First-principles data

## Ge$_2$SnSiO$_8$ (Immm)
GGA-PBEsol results
m$_e$*: 0.26 m₀

## MgCo$_7$O$_8$ (P3m1), +1.5% uniaxial strain along [0001]
GGA-PBE results
remark: not the ground state
average lateral strain: -0.513 %